DFT results

## AuMoTi2 [Fm-3m]
PET-OMAD-S (machine-learned potential) results
ΔE_f: -0.31 eV/atom

## γ-Mg2SiO4, iridium incorporated on the silicon sublattice, 1/4 substitution
DD-RSH-CAM results
theoretical E_LUMO − E_HOMO: 4.305 eV
cell spin magnetic moment: 1 μ_B
max. atomic spin moment m_s: 0.551 μ_B

## Cr3Mo3W6C7N5 [P1]
DFT (PBEsol) results
volumetric mass density: 12.24 g/cc
average nearest-neighbor distance: 2.102 Å
a: 4.897 Å
lattice constant b: 4.897 Å
c: 11.11 Å
N–neighbour distance averaged over the 6 closest atoms: 2.145 Å

## Al2In3P5 (010) surface [C2/m], 3.7-Å-thick slab
HSE12+SOC results
remark: doubtful: this k-mesh is coarse for a metal
electron affinity (EA): 4.37 eV